reaction Ta(N(CH3)2)N* + H* → TaN* + HN(CH3)2* on N-terminated ε-TaN(10-11) | harmonic transition-state theory on rev-vdW-DF2 (remark: this method missed its lab check on barriers; the saddle is only one stage's, and another may be higher; a lower path, on which other bonds change too, may exist; DFT didn't follow the whole path) | log₁₀(k1/s⁻¹), forward step, per site with θ = 1 for each adsorbed reactant, T = 200 °C: -13.1 | log₁₀(k1/s⁻¹), forward step, per site with θ = 1 for each adsorbed reactant, T = 300 °C: -8.6 | log₁₀(k1/s⁻¹), forward step, per site with θ = 1 for each adsorbed reactant, T = 400 °C: -5.4 | log₁₀(k_−1/s⁻¹), reverse step, per site with θ = 1 for each reacting adsorbate, T = 300 °C: 2.0
reaction of adsorbed AlCl with adsorbed H to form adsorbed Al and adsorbed HCl on Al-terminated RuAl(100) | harmonic transition-state theory on r2SCAN+rVV10//rev-vdW-DF2 (remark: the same calculation in rev-vdW-DF2 missed its lab check on barriers; the path may rise further; only an estimate, as no saddle converged) | log₁₀(k1/s⁻¹), forward step, per site with θ = 1 for each adsorbed reactant, T = 200 °C: -3.8 | log₁₀(k1/s⁻¹), forward step, per site with θ = 1 for each adsorbed reactant, T = 300 °C: -0.6 | log₁₀(k1/s⁻¹), forward step, per site with θ = 1 for each adsorbed reactant, T = 400 °C: 1.6
reaction CH3NH2* → CH2NH2* + H* on Si-terminated ZrSi2(021) (axes c < a < b) | harmonic transition-state theory on RPBE//rev-vdW-DF2 | log10 k_fwd (s⁻¹) at 200 °C: -1.1 | log10 k_fwd (s⁻¹) at 300 °C: 1.2 | log10 k_fwd (s⁻¹) at 400 °C: 2.8 | log₁₀(k_−1/s⁻¹), reverse step, per site with θ = 1 for each reacting adsorbate, T = 300 °C: -3.1 | log₁₀ of the surface reaction probability per collision from the gas phase at 300 °C: -12.3
the reaction Ru(CH3CH)Cp(CO)2* → RuCp(CO)2* + CH3CH* on Ru(0001) | harmonic transition-state theory on RPBE//rev-vdW-DF2 (remark: the barrier may be too low, as DFT didn't follow the whole path) | log10 k_fwd (s⁻¹) at 200 °C: 12.8 | log10 k_fwd (s⁻¹) at 300 °C: 12.8 | log10 k_fwd (s⁻¹) at 400 °C: 12.8 | log₁₀(k_−1/s⁻¹), reverse step, per site with θ = 1 for each reacting adsorbate, T = 300 °C: 0.7
HCN* dissociation to CH* + N* on C/Ir(111) with 3.9 C atoms/nm², lateral cell area: 1.03 nm² | harmonic transition-state theory on rev-vdW-DF2 (remark: this method missed its lab check on clean surfaces' barriers; the barrier may be too high, as the path starts above the reactants' lowest state; the layer rearranges into a higher form than its reference, and a lower one may exist; the search may have missed a lower arrangement of the layer) | log10 k_fwd (s⁻¹) at 200 °C: -3.4 | log10 k_fwd (s⁻¹) at 300 °C: -0.8 | log10 k_fwd (s⁻¹) at 400 °C: 1.1 | log₁₀(k_−1/s⁻¹), reverse step, per site with θ = 1 for each reacting adsorbate, T = 300 °C: -1.7 | log10(reaction probability per collision from the gas) at 300 °C, site blocking by the layer ignored: -7.9
decomposition of surface-bound SiH2I to surface-bound SiH2 and iodine adatom on Mo(110) | harmonic transition-state theory on r2SCAN+rVV10//rev-vdW-DF2 (remark: the same calculation in rev-vdW-DF2 missed its lab check on barriers; the saddle is mainly another motion than the bond's breaking) | log10 k_fwd (s⁻¹) at 200 °C: 8.8 | log10 k_fwd (s⁻¹) at 300 °C: 9.4 | log10 k_fwd (s⁻¹) at 400 °C: 9.8 | log₁₀(k_−1/s⁻¹), reverse step, per site with θ = 1 for each reacting adsorbate, T = 300 °C: -5.1
decomposition of surface-bound BHCl2 to surface-bound BHCl and chlorine adatom on Cu(111) | harmonic transition-state theory on rev-vdW-DF2 (remark: this method missed its lab check on barriers) | log10 k_fwd (s⁻¹) at 200 °C: 10.6 | log10 k_fwd (s⁻¹) at 300 °C: 11.0 | log10 k_fwd (s⁻¹) at 400 °C: 11.3 | log₁₀(k_−1/s⁻¹), reverse step, per site with θ = 1 for each reacting adsorbate, T = 300 °C: 9.7 | log₁₀ of the surface reaction probability per collision from the gas phase at 300 °C: -0.2
reaction Al(N(CH3)2)(Cp)* → Al(Cp)* + N(CH3)2* on Al-terminated Al3Ti(110) | harmonic transition-state theory on RPBE//rev-vdW-DF2 | log10 k_fwd (s⁻¹) at 200 °C: 5.1 | log10 k_fwd (s⁻¹) at 300 °C: 6.5 | log10 k_fwd (s⁻¹) at 400 °C: 7.6 | log₁₀(k_−1/s⁻¹), reverse step, per site with θ = 1 for each reacting adsorbate, T = 300 °C: 5.7